Simulation summary

crystal	method	remark	Cahill-Pohl minimum thermal conductivity at 300 K [W/(m K)]	Cahill-Pohl minimum thermal conductivity at high temperature [W/(m K)]	longitudinal speed of sound [km/s]	transverse speed of sound [km/s]
amorphous Si24Ge22S48Te6	r²SCAN+rVV10	a learned potential made the glass; its conductivities tend to be high	0.39	0.41	3.07	1.75
amorphous SiLaOxNy (Si:La = 63:37, O:N = 70:30)	r²SCAN+rVV10	a learned potential made the glass	0.95	1.1	5.42	2.83
amorphous Hf0.88Mg0.12O1.88	r²SCAN+rVV10	a learned potential made the glass	0.92	1.0	4.82	2.49
amorphous Hf0.74Mg0.19Al0.07O1.775	r²SCAN+rVV10	a learned potential made the glass	0.98	1.1	5.05	2.66
amorphous Si–B–N–H (60 at.% Si, 11 at.% B, 21 at.% N and 8 at.% H, 2.279 g/cc)	r²SCAN+rVV10	a learned potential made the glass; the alloy has partly unmixed	1.2	1.5	7.85	4.58
amorphous Si0.6B0.32Zr0.08O1.84	r²SCAN+rVV10	a learned potential made the glass	0.88	0.97	4.75	2.78
amorphous Sb22Se38Te40	r²SCAN+rVV10	a learned potential made the glass; its conductivities tend to be high	0.25	0.25	2.21	1.19
amorphous P13Se11Te76	r²SCAN+rVV10	a learned potential made the glass; its conductivities tend to be high	0.24	0.24	2.20	1.18
amorphous Si–N–H (30 at.% Si, 38 at.% N and 32 at.% H, 2.522 g/cc)	r²SCAN+rVV10	a learned potential made the glass	1.6	2.3	8.40	4.75
amorphous Ge23Se29Te48	r²SCAN+rVV10	a learned potential made the glass; its conductivities tend to be high	0.23	0.23	2.11	1.14
amorphous As34S34Se32	r²SCAN+rVV10	a learned potential made the glass; its conductivities tend to be high	0.28	0.29	2.33	1.21
amorphous As6Se49Si45	r²SCAN+rVV10	a learned potential made the glass; its conductivities tend to be high	0.41	0.42	3.29	1.86